formula	symmetry	case	method	computed E$_{g}$ [eV]	lab value
Pb$_{2}$Cd$_{3}$SnSe$_{6}$	P3m1	-	DFT-HSE06	0.40	-
Ga$_{2}$Al$_{4}$P$_{3}$As$_{3}$	Pm	-1% biaxial strain in the (001) plane	HSE06@PBE	1.86	-
tetragonal WO$_{3}$	P4/ncc	+3.6% uniaxial strain along [100]	DFT-HSE06	1.60	WO3 (P21/c): band gap = 2.7 eV (n-type)
Cu3AsTe4	Pmn21	-	DFT (LDA)	0.00	-